Computed values

CuInZrSe2S (Cmcm) by DFT (r2SCAN) → electron density of states mass 0.73 m_e, effective density of conduction states at 300 K 1.6e+19 per cm³, distance to the next conduction band 0.06 eV, hole mass 0.29 m_e, hole density of states mass 0.30 m_e, effective density of valence states at 300 K 4.2e+18 per cm³
CsGaHP3O10 (P2/c) by DFT (r2SCAN) → electron density of states mass 0.52 m_e, effective density of conduction states at 300 K 9.3e+18 per cm³, distance to the next conduction band 1.11 eV, hole mass 3.3 m_e, hole density of states mass 2.8 m_e, effective density of valence states at 300 K 1.1e+20 per cm³
AlGaMnSe4 (I-4) by r2SCAN+rVV10 → electron density of states mass 1.4 m_e, effective density of conduction states at 300 K 4.2e+19 per cm³, distance to the next conduction band of its spin 0.20 eV, hole mass 1.9 m_e, hole density of states mass 3.1 m_e, effective density of valence states at 300 K 1.4e+20 per cm³
GdRb3Si2O7 (P63/mmc) by DFT (r2SCAN) → electron density of states mass 0.41 m_e, effective density of conduction states at 300 K 6.6e+18 per cm³, distance to the next conduction band of its spin 0.40 eV, distance to the conduction bottom of the other spin 0.03 eV, hole mass 3.0 m_e, hole density of states mass 4.3 m_e
PaI2Br2 (Pbam) by r2SCAN+rVV10 → electron density of states mass 12 m_e, effective density of conduction states at 300 K 1.1e+21 per cm³, distance to the next conduction band of its spin 0.00 eV, distance to the conduction bottom of the other spin 0.45 eV, hole mass 0.53 m_e, hole density of states mass 2.5 m_e
Ga4Er2Ba6O15 (P2/c) by DFT (r2SCAN) → electron density of states mass 0.48 m_e, effective density of conduction states at 300 K 8.4e+18 per cm³, distance to the next conduction band 0.17 eV, hole mass 10 m_e, hole density of states mass 8.1 m_e, effective density of valence states at 300 K 5.8e+20 per cm³
Rb6IBr2Cl3 (C2/m) by r2SCAN+rVV10 → electron density of states mass 0.40 m_e, effective density of conduction states at 300 K 6.3e+18 per cm³, distance to the next conduction band 1.05 eV, hole mass 2.6 m_e, hole density of states mass 5.0 m_e, effective density of valence states at 300 K 2.8e+20 per cm³
C32H30Ag2N4O8 (P-1) by r2SCAN+rVV10 → electron density of states mass 2.7 m_e, effective density of conduction states at 300 K 1.1e+20 per cm³, distance to the next conduction band 0.22 eV, hole mass 7.7 m_e, hole density of states mass 7.0 m_e, effective density of valence states at 300 K 4.6e+20 per cm³
CdCs3Cl5 (I4/mcm) by r2SCAN+rVV10 → electron density of states mass 0.55 m_e, effective density of conduction states at 300 K 1e+19 per cm³, distance to the next conduction band 0.80 eV, hole mass 3.9 m_e, hole density of states mass 15 m_e, effective density of valence states at 300 K 1.5e+21 per cm³
Mg30NiFeO32 (P4/mmm) by r2SCAN+U → electron density of states mass 15 m_e, effective density of conduction states at 300 K 1.4e+21 per cm³, distance to the next conduction band of its spin 0.00 eV, distance to the conduction bottom of the other spin 0.58 eV, hole density of states mass 14 m_e, effective density of valence states at 300 K 1.3e+21 per cm³
Cs2BaV2O7 (R-3m) by DFT (r2SCAN) → electron density of states mass 5.8 m_e, effective density of conduction states at 300 K 3.5e+20 per cm³, distance to the next conduction band 0.00 eV, hole mass 9.0 m_e, hole density of states mass 9.4 m_e, effective density of valence states at 300 K 7.2e+20 per cm³
BaEuH2I2 (P4mm) by r2SCAN+rVV10 → electron density of states mass 0.70 m_e, effective density of conduction states at 300 K 1.5e+19 per cm³, distance to the next conduction band of its spin 0.25 eV, hole density of states mass 40 m_e, effective density of valence states at 300 K 6.4e+21 per cm³, distance to the next valence band of its spin 0.00 eV
BaSr2SnSe4 (Imma) by r2SCAN+rVV10 → electron density of states mass 0.65 m_e, effective density of conduction states at 300 K 1.3e+19 per cm³, distance to the next conduction band 0.09 eV, hole mass 1.2 m_e, hole density of states mass 2.6 m_e, effective density of valence states at 300 K 1.1e+20 per cm³
ThSrBa2Se7 (Imm2) by r2SCAN+rVV10 → electron density of states mass 1.8 m_e, effective density of conduction states at 300 K 5.9e+19 per cm³, distance to the next conduction band 0.94 eV, hole mass 1.2 m_e, hole density of states mass 2.2 m_e, effective density of valence states at 300 K 8.3e+19 per cm³
LaNa2RbCl6 (R3) by r2SCAN+rVV10 → electron density of states mass 46 m_e, effective density of conduction states at 300 K 7.8e+21 per cm³, distance to the next conduction band 0.05 eV, hole mass 9.7 m_e, hole density of states mass 17 m_e, effective density of valence states at 300 K 1.8e+21 per cm³
C19H14N2 (P-1) by r2SCAN+rVV10 → electron density of states mass 4.6 m_e, effective density of conduction states at 300 K 2.5e+20 per cm³, distance to the next conduction band 0.04 eV, hole mass 4.9 m_e, hole density of states mass 6.7 m_e, effective density of valence states at 300 K 4.3e+20 per cm³